Task: estimate the r2SCAN result for an O atom (bonded to 2 In and 2 Zn; 4.00 Å from the defect) at interstitial H (charge +1; as a hydroxyl; nearest metals Ga at 2.5 Å, Zn at 2.5 Å, Zn at 2.5 Å, Zn at 2.6 Å and Ga at 3.0 Å) in amorphous InGaZnO4 (remark: not checked against measurements; a learned potential made the glass; without the cell's charged background, about 0.2 eV higher per unit of positive charge; with the core hole its sign may differ).
Answer: initial-state contribution to the O 1s binding energy shift from the average over O atoms in the defect-free film 0.34 eV and initial-state O 1s core-level shift (CLS) from the same atom's binding energy in the pristine structure 0.19 eV